Simulation summary

LDA gives a thin film exposing the (110) face of RhFe (about 10 Å thick, with In for the outermost Fe) a D(E) averaged from about 0.2 eV below to about 0.2 eV above E$_{F}$ of 0.756 states/eV per atom, a spin polarisation near the Fermi level of -40.28 % and a maximum local spin moment of 3.187 Bohr magnetons.